Within PBEsol, Mn3Al5 in Cmmm ((001) plane strained biaxially by +0.75%) is found to have a density of states within about 0.4 eV of the Fermi level of 0.549 states/eV per atom, a largest spin moment on one atom of 2.326 μB, an energy relative to the unstrained cell of 0.846 meV/atom and a mean in-plane stress, positive in tension of 1.477 GPa. Cr3W6Ta2 in C2/m was studied in OFR2, where its density of states within about 0.4 eV of the Fermi level equals 0.593 states/eV per atom. Within LDA, CrNi in P4/mmm is found to have a density of states within about 0.4 eV of the Fermi level of 1.243 states/eV per atom, a largest spin moment on one atom of 0.290 μB, a magnetocrystalline anisotropy (positive for an easy axis) of 0.002 meV/atom, a magnetocrystalline anisotropy per volume (positive for an easy axis) of 0.030 MJ/m³ and an orbital moment of the most magnetic element of -0.001 μB. Within r2SCAN-L, CoAg2Al2 in R3m (FM state) is found to have a density of states within about 0.4 eV of the Fermi level of 0.483 states/eV per atom, a spin polarisation near the Fermi level of -30.16 % and a largest spin moment on one atom of 1.387 μB. Within AM05, Ir3RuO8 in Immm (+3% uniaxial strain along [100]) is found to have a density of states within about 0.4 eV of the Fermi level of 0.482 states/eV per atom. Cu2Ge in Pnma was studied in HSE06, where its density of states within about 0.4 eV of the Fermi level equals 0.239 states/eV per atom. Within PBEsol, Au3GaSbBi in P2_1/m (at the lattice parameters of Au3InSbBi) is found to have a density of states within about 0.4 eV of the Fermi level of 0.393 states/eV per atom. Within HSE06, Y5Zr3N8 in R-3m is found to have a density of states within about 0.4 eV of the Fermi level of 0.187 states/eV per atom.